{"formula": "Sr6TiO8", "sg": "Fm-3m", "xc": "PBEsol", "ΔH_f [eV per atom]": -2.9}
{"formula": "SrSnP2O8", "sg": "C2/m", "case": "Ti substituting for P, 1 in 6", "measured": "undoped SrSnP2O8 (phase not stated): optical gap 3.76 eV (UV absorption edge, UV-Vis absorption)", "xc": "HISS", "remark": "doubtful", "theoretical widest DOS gap near the Fermi level E_F [eV]": 3.792}
{"formula": "Ti2IrO5", "sg": "C2/m", "xc": "HSE06", "theoretical band gap [eV]": 0.0}
{"formula": "(100) La4Cu2O surface", "sg": "I4/mmm", "case": "t_film = 4.9 Å", "xc": "r2SCAN", "average nearest-neighbor distance ⟨d_NN⟩ [Å]": 2.643, "geometric slab thickness excluding atomic radii [Å]": 4.216, "shortest interatomic distance d_min [Å]": 2.340}
{"formula": "scheelite SrWO4", "sg": "I41/a", "case": "(101) surface, 9.8 Å film", "xc": "HSE06", "electron affinity (EA) [eV]": 0.8}
{"formula": "Hf2CoNi6", "case": "slab model of the (001) surface, roughly 12 angstroms thick, using the ordered phase's crystallographic axes, outermost nickel atoms replaced by platinum", "xc": "HSE06", "theoretical band gap [eV]": 0.0}
{"formula": "Co3Ni3Cu4", "sg": "P3m1", "case": "Ir_Co defect (next to 9 Co and 3 Cu), dopant: Ir, 11.1%", "xc": "r2SCAN", "lattice parameter a [Å]": 2.498, "cell length c [Å]": 20.54, "mean dopant–neighbour distance over the 12 closest atoms [Å]": 2.525, "change in cell volume per atom [%]": 1.678}
{"formula": "(11-20) HCoOCl surface", "sg": "P63mc", "case": "t_film = 6.6 Å", "xc": "HSE06", "surface formation energy [J m-2]": 0.3}